Simulation summary

r²SCAN gives Ta diffusion along the coincidence interface of Cu(111) with β-Si3N4(0001) (matched at 9:1 surface cells, rotated by 0°, Si3N4 strained by -0.3% and -0.3%) (remark: this method missed its lab check; an idealized interface) an activation energy for migration of the Ta–vacancy pair on Cu sites along [-101] of 1.30 eV, an activation energy for migration of the Ta–vacancy pair on Cu sites along [1-21] of 1.30 eV, a Ta interstitial/interstitialcy migration energy, [-101] direction of 1.34 eV and a Ta interstitial/interstitialcy migration energy, [1-21] direction of 1.34 eV.